Simulation summary

Task: estimate the r2SCAN result for Ag2In3Bi(110) surface [Fmm2, no. 42] (7.4 Å film).
Answer: work function 3.87 eV

Q: What does r2SCAN give for Rh2Cu5(110) surface [C2/c, no. 15] (8.3 Å film)?
A: The work function is 4.77 eV.

Q: What does PBEsol give for Pd3Se4 [I41/amd]?
A: The density of states within about 0.4 eV of the Fermi level is 0.510 states/eV per atom.

Task: estimate the HSE06+D3(BJ) result for an isolated sheet of HfZrV2Se8 [C2/m, no. 12] (2 layers).
Answer: largest spin moment on one atom 1.670 μB

Task: estimate the GW (G0W0@r²SCAN) result for SrGe2O5 [P-1, no. 2].
Answer: median energy of the optical transitions 12.46 eV

Q: What does PET-OMat-S (machine-learned potential) give for the point defect Ge_Si (6-fold site) in TiCoSi4 [R-3m, no. 166] (1 in 16)?
A: The substitution energy is 0.56 eV.

Q: What does PBEsol give for the point defect As_Al in 3R-cuprous aluminate (1 in 7)?
A: The calculated widest gap near the Fermi level is 2.117 eV and the calculated gap between filled and empty levels is 2.117 eV.

Task: estimate the r2SCAN result for Ge5Si3C2(100) surface [Imm2, no. 44] (7.2 Å film).
Answer: density of states within about 0.2 eV of the Fermi level 0.268 states/eV per atom

Task: estimate the PBEsol result for MgCd4O5 [I-4, no. 82].
Answer: lattice constant a 7.835 Å, lattice constant c 4.982 Å, density 6.016 g/cm³, mean distance to the nearest neighbour 2.084 Å and shortest distance between two atoms 1.975 Å

Task: estimate the r2SCAN result for Be12Pd [I4/mmm, no. 139].
Answer: density of states within about 0.4 eV of the Fermi level 0.151 states/eV per atom

Q: What does r2SCAN give for MgLa2Sn8 [P4/mmm]?
A: The lattice constant a is 4.730 Å and the lattice constant c is 13.63 Å.

Task: estimate the PBEsol result for Li5AgI6 [P31m, no. 157].
Answer: bulk modulus 18 GPa

Q: What does r2SCAN give for the (11-20) surface of BaMnWO6 [P312] (5.1 Å film)?
A: The ionization energy is 6.56 eV.

Task: estimate the r²SCAN+SOC result for a neutral B vacancy (site 3 of 3) in Ta2NbMoB4 [Amm2] (24-atom cell).
Answer: density of states within about 0.4 eV of the Fermi level 0.256 states/eV per atom

Task: estimate the SCAN result for the point defect Mg_Al (site 2 of 4) in kyanite (Al2SiO5) [P-1, no. 2] (1 in 8).
Answer: calculated widest gap near the Fermi level 6.401 eV and calculated gap between filled and empty levels 0.000 eV
Experiment gives undoped Al2SiO5 (kyanite, P-1) a band gap of 9.4 eV (300 K, normal-incidence specular reflectance).

Task: estimate the r2SCAN result for Pd3NiGa4 [R3].
Answer: formation energy -0.57 eV per atom